Simulation summary

| formula | case | theory | remark | result |
|---|---|---|---|---|
| Cu at an Ti site in a-Ti42Si8N50 | mean over sites | PBEsol on r2SCAN geometries | not checked against measurements; a learned potential made the glass; some hops differ from the host atom's; sites were chosen for an easy hop of the host's atom | binding energy to a neighboring Ti vacancy (positive = attractive) 0.25 eV |
| Y at an Ti site in a-Ti35Al15N50 | mean over sites | PBEsol on r2SCAN geometries | not checked against measurements; a learned potential made the glass; only 1 site gave a value; sites were chosen for an easy hop of the host's atom | binding energy to a neighboring Ti vacancy (positive = attractive) 1.07 eV |
| B at an Ti site in a-TiSi | mean over sites | r²SCAN | not checked against measurements; a learned potential made the glass; some hops differ from the host atom's; only 2 sites gave a value; sites were chosen for an easy hop of the host's atom | binding energy to a neighboring Ti vacancy (positive = attractive) 0.39 eV; activation energy offset from titanium self-diffusion by vacancy hopping (migration energy difference minus vacancy binding energy) -0.18 eV |
| Sn at an Ti site in a-Ti47N33O20 | mean over sites | PBEsol on r2SCAN geometries | not checked against measurements; a learned potential made the glass; only 2 sites gave a value; sites were chosen for an easy hop of the host's atom | binding energy to a neighboring Ti vacancy (positive = attractive) 0.13 eV; activation energy offset from titanium self-diffusion by vacancy hopping (migration energy difference minus vacancy binding energy) -0.66 eV |